DFT results

Q: What does DFT (r2SCAN) give for a Zn atom (bonded to 4 O; 2.75 Å from the defect) at interstitial H (charge -1; as H on metal; nearest metals Ga at 1.6 Å, In at 2.6 Å, Zn at 2.7 Å, In at 3.4 Å and Ga at 3.6 Å) in a-InGaZnO₄ (low density, 4.75 g/cc) (remark: such values missed their lab check; a learned potential made the glass; usually not the lowest form at this charge)?
A: The ⁶⁷Zn quadrupolar coupling constant C_Q is -11.3 MHz and the quadrupole asymmetry parameter η is 0.25.